Task: estimate the HSE result for a Ta antisite on the Al site (TaAl) in aluminum orthotantalate in I4<sub>1</sub>md.
Answer: (2-/-) level relative to the valence band maximum 4.08 eV and (2-/-) level's depth below the conduction band minimum 0.20 eV